First-principles data

| Formula | Symmetry | Case | Method | Remark | Result |
|---|---|---|---|---|---|
| Bi2Sb4Te9 | - | 2D sheet, isotropic in-plane strain of -2% | GGA-PBE | - | direction-averaged hole mass mh (harmonic mean) 0.264 m₀; strain-induced change in total energy 6.078 meV/atom; mean in-plane stress (σxx + σyy)/2 (negative in compression) -1.530 N/m |
| B2NP | P-6m2 | - | mBJ | - | direction-averaged hole mass mh (harmonic mean) 0.149 m₀ |
| Na2NiO2 | I4/mmm | - | GGA-PBE | - | direction-averaged hole mass mh (harmonic mean) 2.844 m₀; Hill-averaged shear modulus GH 8.01 GPa; Hill-averaged Young's modulus 22.15 GPa; maximum local spin moment 1.279 Bohr magnetons; Hill-averaged Poisson ratio 0.382; longitudinal wave velocity of the polycrystalline aggregate 4.260 km/s |
| Ga5P4As | Cm | - | WC | - | direction-averaged hole mass mh (harmonic mean) 0.208 m₀ |
| Li4VCO6 | C2 | - | GGA-PBEsol | doubtful | direction-averaged hole mass mh (harmonic mean) 8.096 m₀ |
| W2Mo2SSe7 | P3m1 | ε_biax = -2.4% in the (0001) plane | optB88-vdW | doubtful | direction-averaged hole mass mh (harmonic mean) 1.403 m₀ |
| ScN | P63/mmc | - | GGA-PBE | - | direction-averaged hole mass mh (harmonic mean) 0.339 m₀ |
| KScTi2O6 | I-42m | - | GGA-PBEsol | - | direction-averaged hole mass mh (harmonic mean) 1.048 m₀ |
| Al4PAs3 | Cm | - | rSCAN | - | direction-averaged hole mass mh (harmonic mean) 0.289 m₀ |
| CO2 | P6222 | - | r²SCAN+D3(BJ) | doubtful | direction-averaged hole mass mh (harmonic mean) 1.727 m₀ |
| BaSrZr2O6 | Amm2 | ε_biax = +3.6% in the (001) plane, all other strains zero | GGA-PBEsol | doubtful | direction-averaged hole mass mh (harmonic mean) 1.530 m₀; strain-induced change in total energy 39.34 meV/atom |
| Al2O3 | R3m | uniaxial [0001] strain of +1.2% | PBE+D4 | - | direction-averaged hole mass mh (harmonic mean) 0.775 m₀; strain-induced change in total energy 1.477 meV/atom; uniaxial tensile stress (negative in compression) 4.306 GPa |
| Ga5AlP6 | C222 | ε_biax = -1.2% in the (001) plane | PBEsol+D3(BJ) | - | direction-averaged hole mass mh (harmonic mean) 0.240 m₀; strain-induced change in total energy 2.612 meV/atom; ⟨σ∥⟩ (tension positive) -1.711 GPa |
| SrPbTi2O6 | P4/mmm | ε_biax = +0.75% in the (001) plane | GGA-PBE | doubtful | direction-averaged hole mass mh (harmonic mean) 1.567 m₀ |
| spinel CdGa2O4 | Fd-3m | - | LDA | doubtful | direction-averaged hole mass mh (harmonic mean) 1.367 m₀ |
| Tl2ZnTiS4 | C2/m | sheared by +1.5% between the [100] and [010] axes | GGA-PBE | - | direction-averaged hole mass mh (harmonic mean) 0.558 m₀; strain-induced change in total energy 0.332 meV/atom; shear stress τ 0.330 GPa |